DFT results

We ran HSE06 on r2SCAN+rVV10 geometries on a rutile TiO2/GeO2 (110) superlattice (2 and 1 cation planes in turn, stress-free) (remark: not checked against measurements) and found that its ΔE relative to 0.667 TiO2 (rutile) + 0.333 GeO2 (rutile) is 32.5 meV per formula unit.